ZrO2, polar orthorhombic phase (Pca21), (011) film, biaxial in-plane strain of -3% by r2SCAN+rVV10 (remark: not checked against measurements) => unit-cell parameter a 5.113 Å, lattice constant b 5.075 Å, unit-cell parameter c 5.071 Å
LaErO3 in its perovskite form, Pnma (No. 62), unstressed, pseudo-cubic axes ordered a ≤ b ≤ c by r2SCAN+rVV10 => cell parameter a 4.195 Å, lattice parameter b 4.195 Å, c-axis length 4.202 Å, unit-cell volume per formula unit (V/Z) 73.91 Å³
w-GaN:Lu with Lu at 8.33% of cation sites, (0001) film, εxx = εyy = 0%, single SQS cell (Ga44Lu4N48) by r²SCAN (remark: not checked against measurements) => unit-cell parameter a 3.228 Å, unit-cell parameter c 5.216 Å
SrHfO3 perovskite (1 Al replacing Hf, 1 H interstitial, 8-f.u. cell), most favorable arrangement found, cell and ions relaxed, space group P1, referred to pseudo-cubic axes a ≤ b ≤ c by PBEsol (remark: not checked against measurements) => cell parameter a 4.013 Å, lattice parameter b 4.039 Å, c-axis length 4.078 Å, unit-cell volume per formula unit (V/Z) 66.09 Å³, ⟨B–X–B⟩ angle (B = octahedral cation, X = bridging anion) 159.8 deg, maximum lattice angle deviation from 90° 0.1 deg
cubic rocksalt (B1) GaN with calcium and zirconium substituting 25% and 25% of the cations, respectively, σ = 0, single SQS configuration, Ga24Ca12Zr12N48 by r2SCAN+rVV10 (remark: not checked against measurements) => unit-cell parameter a 4.569 Å
polar orthorhombic Hf0.5Zr0.5O2 (space group 29) with a cation-site Ce fraction of 6.25%, (001) film, εxx = εyy = +2%, single SQS cell (Hf15Zr15Ce2O64) by PBEsol (remark: not checked against measurements) => unit-cell parameter a 5.366 Å, lattice constant b 5.162 Å, unit-cell parameter c 5.022 Å
wurtzite GaN with In on 4.17% of the cation sites, stress-free, one quasi-random Ga46In2N48 cell by r²SCAN (remark: not checked against measurements) => unit-cell parameter a 3.199 Å, unit-cell parameter c 5.207 Å
Al2O3 (R-3c), corundum-type structure by PBEsol => a-axis lattice constant 4.775 Å, c-axis length 13.016 Å [experimental value: a = 4.759, c = 12.91 Å]
AlN (wurtzite), Be content 12.5% and Si content 12.5% of cation sites, σ = 0, single SQS configuration, Al36Be6Si6N48 by r2SCAN+rVV10 (remark: not checked against measurements) => unit-cell parameter a 3.053 Å, unit-cell parameter c 4.900 Å
MoPZr (#189) by r²SCAN => a-axis lattice constant 6.937 Å, c-axis length 3.447 Å
halite-structured Al0.75Sc0.25N with a cation-site Zn occupancy of 6.25% and compensating nitrogen vacancies making up 2.08% of the N sublattice, σ = 0, single SQS configuration, Al33Sc12Zn3N47 by LDA (remark: not checked against measurements) => unit-cell parameter a 4.153 Å
ferroelectric orthorhombic (Pca2_1) Hf0.5Zr0.5O2 with 3.12% uncompensated oxygen vacancies (per O site), (001) film, εxx = εyy = +2%, single SQS cell (Hf16Zr16O62) by r2SCAN+rVV10 (remark: not checked against measurements) => unit-cell parameter a 5.352 Å, lattice constant b 5.142 Å, unit-cell parameter c 4.981 Å
Al-doped rutile TiO2 with 1 Al replacing Ti and 1 interstitial H per 8 formula units, pseudomorphic (110) film on SnO2, lowest-energy arrangement identified, space group P1, parent rutile axes, a ≤ b by r2SCAN+rVV10 (remark: not checked against measurements) => cell parameter a 4.548 Å, lattice parameter b 4.608 Å, c-axis length 3.201 Å, unit-cell volume per formula unit (V/Z) 33.48 Å³, maximum lattice angle deviation from 90° 3.5 deg
h-BN-like GaN with 33.3% Sc substitution on the cation sublattice, layers constrained to be planar, Ga32Sc16N48 SQS supercell, one configuration, coherent with wurtzite (0001) at +1% biaxial strain by LDA (remark: not checked against measurements) => unit-cell parameter a 3.302 Å, unit-cell parameter c 4.692 Å
anatase polymorph of TiO2 with 1 O-site vacancy and substitution of 2 Ti by Ga per 16 formula units, most stable configuration found, cell and ions fully relaxed, P2/m symmetry, ideal anatase axes (a ≤ b) by LDA (remark: not checked against measurements; its symmetry isn't settled) => cell parameter a 3.701 Å, lattice parameter b 3.778 Å, c-axis length 9.652 Å, unit-cell volume per formula unit (V/Z) 33.73 Å³, maximum lattice angle deviation from 90° 0.6 deg
w-Zn0.67Mg0.33O:Ca with Ca at 8.33% of cation sites, σ = 0, single SQS configuration, Zn28Mg16Ca4O48 by r2SCAN+rVV10 (remark: not checked against measurements) => unit-cell parameter a 3.288 Å, unit-cell parameter c 5.160 Å
wurtzite-type Al0.67Sc0.33N containing Ge at 6.25% of cation sites and charge-balancing cation vacancies at 2.08% of cation sites, σ = 0, single SQS configuration, Al28Sc16Ge3N48 by r²SCAN (remark: not checked against measurements) => unit-cell parameter a 3.271 Å, unit-cell parameter c 5.019 Å
polar orthorhombic (Pca21) Hf0.5Zr0.5O2 with W on 6.25% of the cation sites and compensating vacancies on 3.12% of the cation sites, stress-free, one quasi-random Zr15Hf14W2O64 cell by r2SCAN+rVV10 (remark: not checked against measurements) => unit-cell parameter a 5.254 Å, lattice constant b 5.018 Å, unit-cell parameter c 5.051 Å
w-AlN:In with In at 25% of cation sites, σ = 0, single SQS configuration, Al36In12N48 by r2SCAN+rVV10 (remark: not checked against measurements) => unit-cell parameter a 3.207 Å, unit-cell parameter c 5.160 Å
Hf0.5Zr0.5O2 (polar orthorhombic, No. 29) doped with Ge and Ti on 6.25% and 6.25% of the cation sites respectively, σ = 0, single SQS configuration, Hf14Zr14Ge2Ti2O64 by LDA (remark: not checked against measurements) => unit-cell parameter a 5.202 Å, lattice constant b 4.952 Å, unit-cell parameter c 4.991 Å
PbTiO3 in its perovskite form, orthorhombic Amm2 film, (001) epitaxy, isotropic in-plane strain 0%, pseudocubic b ≥ a by PBEsol (remark: not checked against measurements) => cell parameter a 3.991 Å, lattice parameter b 3.991 Å, c-axis length 3.882 Å, unit-cell volume per formula unit (V/Z) 61.83 Å³, ⟨B–X–B⟩ angle (B = octahedral cation, X = bridging anion) 167.5 deg
polar orthorhombic ZrO2 whose cation sites are 3.12% Y and 3.12% Sc, with 1.56% of the O sites vacant to compensate, σ = 0, single SQS configuration, Zr30YScO63 by HSE06 (remark: not checked against measurements) => unit-cell parameter a 5.268 Å, lattice constant b 5.067 Å, unit-cell parameter c 5.103 Å
cubic rocksalt (B1) AlN with magnesium and hafnium substituting 12.5% and 12.5% of the cations, respectively, σ = 0, single SQS configuration, Al36Mg6Hf6N48 by r2SCAN+rVV10 (remark: not checked against measurements) => unit-cell parameter a 4.157 Å
rock salt CNb by RPBE => a-axis lattice constant 4.5039 Å [experimental value: a = 4.471 Å (NaCl type, powder, 301 K, X-ray diffraction)]
La-doped rocksalt Al0.83Sc0.17N with 2.08% of the cation sites substituted, σ = 0, single SQS configuration, Al39Sc8LaN48 by LDA (remark: not checked against measurements) => unit-cell parameter a 4.136 Å
cubic rocksalt (B1) GaN with zinc and molybdenum substituting 12.5% and 4.17% of the cations, respectively, σ = 0, single SQS configuration, Ga40Zn6Mo2N48 by r2SCAN+rVV10 (remark: not checked against measurements) => unit-cell parameter a 4.240 Å
zinc blende AlN co-doped with 4.17% Ca and 4.17% Zr on the cation sites, σ = 0, single SQS configuration, Al44Ca2Zr2N48 by LDA (remark: not checked against measurements) => unit-cell parameter a 4.400 Å
vacancy-compensated Si-doped zinc-blende Al0.67Sc0.33N (Si on 6.25% and vacancies on 2.08% of cation sites), σ = 0, single SQS configuration, Al28Sc16Si3N48 by r²SCAN (remark: not checked against measurements) => unit-cell parameter a 4.530 Å
Al0.75Sc0.25N (wurtzite), Zn content 8.33% and Ti content 8.33% of cation sites, σ = 0, single SQS configuration, Al28Sc12Ti4Zn4N48 by LDA (remark: not checked against measurements) => unit-cell parameter a 3.237 Å, unit-cell parameter c 4.930 Å
cubic rocksalt (B1) GaN with calcium and titanium substituting 4.17% and 4.17% of the cations, respectively, σ = 0, single SQS configuration, Ga44Ca2Ti2N48 by LDA (remark: not checked against measurements) => unit-cell parameter a 4.213 Å
zinc-doped ZrO2 in the polar Pca2_1 phase, Zn on 6.25% of cation sites with compensating V_O on 3.12% of O sites, σ = 0, single SQS configuration, Zr30Zn2O62 by PBEsol (remark: not checked against measurements) => unit-cell parameter a 5.233 Å, lattice constant b 5.054 Å, unit-cell parameter c 5.087 Å
GeOsTi (#46), c < a < b setting by r²SCAN => a-axis lattice constant 7.228 Å, lattice parameter b 11.334 Å, c-axis length 6.576 Å